Calculations on a Ni substitutional on Co (site 6 of 7) in intermetallic RhCo (space group P3m1, No. 156) (14.3% Ni substitution) with r2SCAN yield a DOS near E_F (about ±0.4 eV) of 1.021 states/eV per atom, a spin polarization near the Fermi level of -26.76 %, a cell spin magnetic moment of 15.39 μ_B and a max. atomic spin moment m_s of 2.164 μ_B.
With HSE06, we obtain for the neutral Cu self-interstitial in Ca₂Pt₇CuP₃ (calcium platinum copper phosphide) (space group I4̄m2, No. 119) (cell size N_atoms = 26) a DOS near E_F (about ±0.4 eV) of 0.285 states/eV per atom.
With optB88-vdW, we obtain for a Zr substitutional on Y (site 1 of 2) in Y₃C (yttrium carbide) (space group Immm, No. 71) (1 out of 27) a DOS near E_F (about ±0.4 eV) of 1.132 states/eV per atom.
Calculations on intermetallic SrRhZn (space group Pnma, No. 62) with r2SCAN yield a DOS near E_F (about ±0.4 eV) of 0.455 states/eV per atom.
Calculations on Cl substituting for Te in NbMoSe2Te2 (space group P-6m2) (1 in 8) with r2SCAN+rVV10 (remark: doubtful: the cells may differ in a second way, such as a distortion that only some of them made, so their differences needn't come from the stated change) yield a DOS near E_F (about ±0.4 eV) of 0.378 states/eV per atom.
Calculations on Hf2Te (space group C2/m) with rev-vdW-DF2 yield a DOS near E_F (about ±0.4 eV) of 0.704 states/eV per atom.
Calculations on a neutral vacant Pd site in HfPd₂P₂ (hafnium palladium phosphide) (space group P3̄m1, No. 164) (cell size N_atoms = 30) with HSE06 yield a DOS near E_F (about ±0.4 eV) of 0.469 states/eV per atom.
With HSE06, we obtain for a Cu substitutional on Mn in MnAl (manganese aluminum) (space group Pm3̄m, No. 221) (1 out of 16) a DOS near E_F (about ±0.4 eV) of 0.288 states/eV per atom, a spin polarization near the Fermi level of -47.90 %, a cell spin magnetic moment of 54.96 μ_B and a max. atomic spin moment m_s of 4.012 μ_B.
With PBEsol, we obtain for neutral Ru on the Li site in LiSr₂RuO₆ (lithium strontium ruthenium oxide) (space group Fm3̄m, No. 225) (cell size N_atoms = 40) a DOS near E_F (about ±0.4 eV) of 0.558 states/eV per atom.
Calculations on La4PSe3 (space group I4/mmm) with r2SCAN yield a DOS near E_F (about ±0.4 eV) of 0.502 states/eV per atom, a Hill-averaged shear modulus G_H of 40.21 GPa, an E_Hill of 102.1 GPa, an elastic constant C11 of 179.6 GPa, an elastic constant C12 of 21.58 GPa and an elastic constant C13 of 21.87 GPa.
With r2SCAN, we obtain for LaCuAlSi₂ (lanthanum copper aluminum silicide) (space group I4̄m2, No. 119) a DOS near E_F (about ±0.4 eV) of 0.389 states/eV per atom.
With TM, we obtain for HfRhSi (hafnium rhodium silicide) (space group Pnma, No. 62) a DOS near E_F (about ±0.4 eV) of 0.606 states/eV per atom.